First-principles data

Within GGA-PBEsol, the perfect bulk crystal of RuAl with the CsCl-type structure (tensile test along the (111) normal at 0 K with fixed in-plane lattice parameters and no shear, slip prevented by using the smallest cell, tension taken as positive) is found to have a normal stress under 33.75% tensile strain of 32.9 GPa, a normal stress under 34.5% tensile strain of 32.9 GPa, a normal stress under 36% tensile strain of 32.8 GPa, a normal stress under 39% tensile strain of 32.7 GPa and a normal stress under 42% tensile strain of 32.4 GPa.
Within RPBE, an fcc Cu bicrystal with substitutional S at its Σ5 (210)[001] symmetric tilt boundary (GB coverage of one S atom per 0.14 nm², uniaxial strain along the GB normal at 0 K with no lateral strain, 30-site bicrystal supercell, shortest dimension 3.6 Å, 12 Å between GBs, zero strain at the solute-free bicrystal length, positive in tension) (remark: not fully relaxed) is found to have a normal stress under 12% tensile strain of 3.4 GPa, a normal stress under 22.5% tensile strain of 6.4 GPa and a normal stress under 24% tensile strain of 5.3 GPa.
Within RPBE, interstitial B at the Σ5 (210)[001] symmetric tilt grain boundary in CsCl-type NiAl (GB coverage of one B atom per 0.37 nm², uniaxial strain along the GB normal at 0 K with no lateral strain, 88-site bicrystal supercell, shortest dimension 5.7 Å, 14 Å between GBs, zero strain at the solute-free bicrystal length, positive in tension) (remark: not fully relaxed) is found to have a normal stress under 14.25% tensile strain of 11.2 GPa, a normal stress under 15% tensile strain of 10.9 GPa, a normal stress under 18% tensile strain of 9.4 GPa and a normal stress under 21% tensile strain of 9.4 GPa.
Within r²SCAN, Cd substituting for Ti at the (11-21)[1-100] symmetric tilt grain boundary in hcp Ti (GB coverage of one Cd atom per 0.25 nm², uniaxial strain along the GB normal at 0 K with no lateral strain, 36-site bicrystal supercell, shortest dimension 5.1 Å, 13 Å between GBs, zero strain at the solute-free bicrystal length, positive in tension) (remark: a lower structure of the boundary may exist; the cell's two boundaries interact; the boundary hardly binds this guest, so it's unlikely to reach this coverage) is found to have a normal stress under 0% tensile strain of -0.3 GPa, a normal stress under 3% tensile strain of 4.7 GPa, a normal stress under 6% tensile strain of 8.7 GPa, a normal stress under 9% tensile strain of 11.3 GPa, a normal stress under 12% tensile strain of 13.0 GPa and a normal stress under 15% tensile strain of 14.6 GPa.
Within r²SCAN, the (10-15)[1-210] symmetric tilt grain boundary in hcp Ru (pulled along its normal at 0 K with the lateral lattice held, 60-site bicrystal 2.7 Å across at its narrowest with boundaries 12 Å apart, 450 eV cutoff, strain counted from the clean bicrystal's length, tension positive) is found to have a normal stress under 0% tensile strain of 0.0 GPa, a normal stress under 3% tensile strain of 13.1 GPa, a normal stress under 6% tensile strain of 22.8 GPa, a normal stress under 9% tensile strain of 28.6 GPa and a normal stress under 9.75% tensile strain of 29.3 GPa.
Within GGA-PBEsol, perfect-lattice fcc Ir (tensile test along the (210) normal at 0 K with fixed in-plane lattice parameters and no shear, slip prevented by using the smallest cell, tension taken as positive) is found to have a normal stress under 18% tensile strain of 50.4 GPa, a normal stress under 21% tensile strain of 50.4 GPa, a normal stress under 24% tensile strain of 50.5 GPa, a normal stress under 27% tensile strain of 50.6 GPa, a normal stress under 30% tensile strain of 50.7 GPa and a normal stress under 30.75% tensile strain of 50.7 GPa.
the (112)[1-10] symmetric tilt grain boundary in C11b WSi2 (stretched perpendicular to the GB plane at 0 K, in-plane lattice parameters fixed, bicrystal of 42 sites, 4.5 Å minimum width, GBs 14 Å apart, energy cutoff of 450 eV, strain measured from the undoped bicrystal length, tension taken as positive) was studied in GGA-PBEsol, where its normal stress under 0% tensile strain equals 0.4 GPa, its normal stress under 3% tensile strain equals 11.6 GPa, its normal stress under 6% tensile strain equals 19.6 GPa, its normal stress under 9% tensile strain equals 24.3 GPa, its normal stress under 12% tensile strain equals 26.7 GPa and its normal stress under 13.5% tensile strain equals 27.3 GPa.
perfect-lattice fcc Au (tensile test along the (111) normal at 0 K with fixed in-plane lattice parameters and no shear, slip prevented by using the smallest cell, tension taken as positive) was studied in GGA-PBEsol, where its normal stress under 18% tensile strain equals 16.0 GPa, its normal stress under 18.75% tensile strain equals 15.9 GPa, its normal stress under 19.5% tensile strain equals 15.7 GPa, its normal stress under 21% tensile strain equals 15.3 GPa, its normal stress under 24% tensile strain equals 13.8 GPa and its normal stress under 27% tensile strain equals 11.7 GPa.
a perfect crystal of bcc Mo (pulled normal to (431) at 0 K with the lateral lattice held and no shear, in its smallest cell, which allows no slip, tension positive) was studied in r²SCAN, where its normal stress under 31.5% tensile strain equals 44.9 GPa, its normal stress under 33% tensile strain equals 44.8 GPa, its normal stress under 36% tensile strain equals 44.3 GPa and its normal stress under 39% tensile strain equals 43.5 GPa.
Within GGA-PBEsol, Bi occupying Al lattice sites at the Σ7 (321)[-111] symmetric tilt grain boundary in fcc Al (1 Bi/(0.30 nm² GB), tension ⊥ GB, T = 0 K, fixed lateral cell, 52-site bicrystal, min. width 4.9 Å, GB–GB distance 14 Å, ε vs. clean bicrystal length, tension > 0) (remark: not fully relaxed; a rearranged structure's, as it has already given way in part) is found to have a normal stress under 30% tensile strain of 5.5 GPa and a normal stress under 33% tensile strain of 5.6 GPa.
Within RPBE, a perfect crystal of C11b MoSi2 (tensile test along the (103) normal at 0 K with fixed in-plane lattice parameters and no shear, slip prevented by using the smallest cell, tension taken as positive) is found to have a normal stress under 0% tensile strain of -0.2 GPa, a normal stress under 3% tensile strain of 12.2 GPa, a normal stress under 6% tensile strain of 21.7 GPa, a normal stress under 9% tensile strain of 28.7 GPa, a normal stress under 12% tensile strain of 33.3 GPa and a normal stress under 15% tensile strain of 35.9 GPa.